DFT results

crystal	space group	case	functional	result
orthorhombic CaTiO₃	-	interstitial H atom (Hᵢ)	the study of a defect (r2SCAN, against HSE06's band edges)	mid-gap defect formation energy in the most favourable chemical-potential limit 0.21 eV
Y₂MoO₆	C2/c	interstitial As atom (Asᵢ)	the study of a defect (r2SCAN, against HSE06's band edges, with one trapped carrier's self-interaction removed)	mid-gap defect formation energy in the most favourable chemical-potential limit 1.79 eV; midgap interstitial formation energy E_form relative to the elemental phase 1.79 eV
BeSnAsP	Cc	Zn atom occupying a Sn lattice site (ZnSn)	the study of a defect (r2SCAN, against HSE06's band edges)	mid-gap defect formation energy in the most favourable chemical-potential limit 0.73 eV
Cu₂HgSiTe₂Se₂	C2	interstitial O atom (Oᵢ)	the study of a defect (r2SCAN+rVV10, against HSE06's band edges)	mid-gap defect formation energy in the most favourable chemical-potential limit 2.43 eV; midgap interstitial formation energy E_form relative to the elemental phase -1.99 eV
La₃Al₅O₁₂	Ia3̄d	interstitial C atom (Cᵢ)	the study of a defect (r2SCAN, against HSE06's band edges)	mid-gap defect formation energy in the most favourable chemical-potential limit 5.03 eV; midgap interstitial formation energy E_form relative to the elemental phase 5.03 eV
Rb2LiPO4	Cmc21	interstitial H	the study of a defect (r2SCAN, against HSE06's band edges)	mid-gap defect formation energy in the most favourable chemical-potential limit 2.05 eV
AlS	R3m	interstitial H atom (Hᵢ)	the study of a defect (r2SCAN+rVV10, against HSE06's band edges)	mid-gap defect formation energy in the most favourable chemical-potential limit 0.71 eV
Hf3GeO8	I-42m	interstitial P	the study of a defect (r2SCAN, against HSE06's band edges)	mid-gap defect formation energy in the most favourable chemical-potential limit 6.31 eV; midgap interstitial formation energy E_form relative to the elemental phase 4.39 eV
Ca₂Ge₇O₁₆	P4̄b2	In atom occupying a Ge lattice site (InGe)	the study of a defect (r2SCAN, against HSE06's band edges, with one trapped carrier's self-interaction removed)	mid-gap defect formation energy in the most favourable chemical-potential limit 1.85 eV
Mg4Se3S	R3m	interstitial Ge	the study of a defect (r2SCAN+rVV10, against HSE06's band edges)	mid-gap defect formation energy in the most favourable chemical-potential limit 3.22 eV; midgap interstitial formation energy E_form relative to the elemental phase 3.22 eV
NbSe₂Cl₂	P1̄	Sn atom occupying a Nb lattice site (SnNb)	the study of a defect (r2SCAN+rVV10, against HSE06's band edges)	mid-gap defect formation energy in the most favourable chemical-potential limit 1.40 eV
Sm₂MgPdO₆	P2₁/c	N atom occupying an O lattice site (NO)	the study of a defect (r2SCAN, against HSE06's band edges)	mid-gap defect formation energy in the most favourable chemical-potential limit 4.66 eV
C₅H₇ON₃S·3H₂O	P1̄	Si atom occupying a C lattice site (SiC)	the study of a defect (r2SCAN+rVV10, against HSE06's band edges)	mid-gap defect formation energy in the most favourable chemical-potential limit 3.39 eV
ordered Mg₀.₇₅Cd₀.₂₅Te	P4̄3m	interstitial Cu atom (Cuᵢ)	the study of a defect (r2SCAN+rVV10, against HSE06's band edges)	mid-gap defect formation energy in the most favourable chemical-potential limit 1.06 eV; midgap interstitial formation energy E_form relative to the elemental phase 1.06 eV
Ag₂Ga₂Te₃S	C2	Pd atom occupying a Ga lattice site (PdGa)	the study of a defect (r2SCAN+rVV10, against HSE06's band edges)	mid-gap defect formation energy in the most favourable chemical-potential limit 1.59 eV; E_form (lowest-energy defect site, midgap EF, growth conditions favouring the defect) 1.59 eV
LaNb7O12	P21/c	interstitial Ag	the study of a defect (r2SCAN, against HSE06's band edges)	mid-gap defect formation energy in the most favourable chemical-potential limit 4.08 eV; midgap interstitial formation energy E_form relative to the elemental phase 4.08 eV